1. Pb₂SbNbO₆ (Amm2, No. 38), biaxially strained by +2.4% in the (001) plane: DFT-PBEsol average electron effective mass 0.53 m₀
2. Ca₂TiSnO₆ (P4/mmm, No. 123), under 9 GPa: DFT-PBEsol volume per atom 12 Å3/atom